Calculated properties

We ran r2SCAN on intergranular diffusion of Ge in fcc Al along the (321)[-111] symmetric tilt CSL boundary (Σ7) (remark: this method missed its lab check) and found that its solute segregation energy from the preferred site in bulk aluminum (negative for binding) is -0.40 eV.